Computed values

rock-salt scandium(III) nitride, -1.2% (001) biaxial strain / PBEsol / near-Fermi-level density of states (DOS, window half-width ≈ 0.2 eV) 0.031 states/eV per atom / E_strained − E_unstrained 5.052 meV per atom / avg. in-plane stress (+ = tension) -6.211 GPa
hafnium(IV) carbide (space group No. 225), cell parameters taken from TaC / PBEsol / near-Fermi-level density of states (DOS, window half-width ≈ 0.2 eV) 0.137 states/eV per atom
HfZrCN (space group No. 123) / PBE+SOC / near-Fermi-level density of states (DOS, window half-width ≈ 0.2 eV) 0.233 states/eV per atom / mean Fermi velocity ⟨vF⟩ 8.496 10⁵ m/s
NbW (space group No. 221) / PBEsol / near-Fermi-level density of states (DOS, window half-width ≈ 0.2 eV) 0.578 states/eV per atom / Voigt–Reuss–Hill shear modulus 88.35 GPa / Hill Young's modulus EH 237.3 GPa / single-crystal elastic constant C11 406.2 GPa / single-crystal elastic constant C12 174.9 GPa / single-crystal elastic constant C44 73.71 GPa
Ti2CGe MAX phase (space group No. 194), +3% (0001) biaxial strain / PBE / near-Fermi-level density of states (DOS, window half-width ≈ 0.2 eV) 0.419 states/eV per atom
CaCu5-type Cu5Y (space group No. 191) / r²SCAN / near-Fermi-level density of states (DOS, window half-width ≈ 0.2 eV) 0.481 states/eV per atom
TiSb2 (space group I4/mcm), +1% biaxial strain in the (001) plane / PBEsol (remark: doubtful) / near-Fermi-level density of states (DOS, window half-width ≈ 0.2 eV) 0.285 states/eV per atom
Al3NiAg (space group No. 156) / LDA (VWN) / near-Fermi-level density of states (DOS, window half-width ≈ 0.2 eV) 0.196 states/eV per atom
fluorite-type PtSn2 (space group Fm-3m) / PBE / near-Fermi-level density of states (DOS, window half-width ≈ 0.2 eV) 0.362 states/eV per atom / mean Fermi velocity ⟨vF⟩ 8.881 10⁵ m/s
InTi2B (space group No. 194), cell parameters taken from Ti2InC / PBEsol / near-Fermi-level density of states (DOS, window half-width ≈ 0.2 eV) 0.588 states/eV per atom
Pd2AuSbSn (space group No. 156) / PBE / near-Fermi-level density of states (DOS, window half-width ≈ 0.2 eV) 0.396 states/eV per atom
MoTiN (space group No. 160) / PBEsol / near-Fermi-level density of states (DOS, window half-width ≈ 0.2 eV) 0.548 states/eV per atom / mean Fermi velocity ⟨vF⟩ 3.753 10⁵ m/s / Voigt–Reuss–Hill shear modulus 61.06 GPa / Hill Young's modulus EH 169.1 GPa / single-crystal elastic constant C11 403.9 GPa / single-crystal elastic constant C12 131.1 GPa